First-principles data

HISS predicts that an O vacancy with added H near the interface of amorphous Al2O3 on β-Ga2O3(-201) (1.1 Å into the β-Ga2O3 from interface 1) (remark: one site in one model; shallow levels aren't counted; the passivant doesn't stay bonded at the defect; its depth differs with its charge) has a stable charge with the Fermi level at the VBM of β-Ga2O3 of 3 e and a stable charge with the Fermi level at the CBM of β-Ga2O3 of 1 e.